| Formula | Theory | Remark | Tantalum-nitrogen distance in the activated complex (bond being broken) [angstrom] | Magnitude of the imaginary vibrational wavenumber at the saddle point, slab kept rigid [cm-1] | Bader charge on the adsorbate in the transition state (net) [e] | ZPE correction to the forward barrier [eV] |
|---|---|---|---|---|---|---|
| the reaction Ta(NH)Br4* → TaBr4* + NH* on N-terminated ε-TaN(10-11) | rev-vdW-DF2 | the barrier may be too low, as DFT didn't follow the whole path | 3.06 | 4 | -1.21 | 0.00 |